Computed values

We ran DFT (r2SCAN) on AuScP<sub>2</sub> (space group No. 129) and found that its resistivity times mean free path along worst axis is 49.4 ×10⁻¹⁶ Ω m².
When AuPd<sub>4</sub>V (space group No. 47) is calculated with DFT (r2SCAN), the resistivity times mean free path along worst axis is 20.1 ×10⁻¹⁶ Ω m².
When Bi<sub>2</sub>Ge<sub>3</sub>Te<sub>6</sub> (space group No. 160) is calculated with r2SCAN+rVV10, the resistivity times mean free path along worst axis is 280 ×10⁻¹⁶ Ω m².
We ran DFT (r2SCAN) on PtTi<sub>3</sub>N (space group No. 74) and found that its resistivity times mean free path along worst axis is 31.4 ×10⁻¹⁶ Ω m².